Computed values

Formula & Symmetry & Case & Functional & Result \\
\hline
Al5As7In3P & Cm, no. 8 & germanium atom occupying an aluminum lattice site (Ge_Al) (site 2 of 5), 1 in 15 & r²SCAN & unit cell dimension a 7.132 Å; b lattice parameter 4.119 Å; unit-cell parameter c 27.03 Å; average distance from the impurity site to the 4 nearest atoms 2.546 Å; relative variation of the volume per atom 0.658 % \\
Cu5Ti & F-43m, no. 216 & - & r²SCAN & unit cell dimension a 6.693 Å; mass density 8.099 g/cc; avg. NN distance r_NN 2.498 Å; average nearest-neighbor distance around Cu (CN = 6) 2.448 Å \\
NSnZr3 & Cmcm, no. 63 & oxygen atom occupying a nitrogen lattice site (O_N), 1 in 6 & r²SCAN & unit cell dimension a 3.498 Å; b lattice parameter 11.70 Å; unit-cell parameter c 8.964 Å; average distance from the impurity site to the 6 nearest atoms 2.323 Å; relative variation of the volume per atom -0.193 % \\
Hf4ZrSe5Te5 & P3m1 & - & r²SCAN+D3(BJ) & unit cell dimension a 3.856 Å; unit-cell parameter c 32.52 Å \\